Computed values

compound & space group & case & method & atomic spin population (Voronoi partitioning) [electrons] & l = 0 projected spin population in the atom's PAW sphere [electrons] & spin-up minus spin-down p occupation in the atom's PAW sphere [electrons] & d-projected spin magnetization within the atom's PAW sphere [electrons] \\
\hline
4H-SiC & P63mc & Cr on Si's site, 4H polytype, charge -2, spin 2, on the quasi-cubic site of Si, about C3v symmetry, nucleus: Cr with 4 C at 2.05 to 2.07 Å, part of the defect and with the most spin & HSE06 & 3.396 & 0.032 & 0.068 & 3.158 \\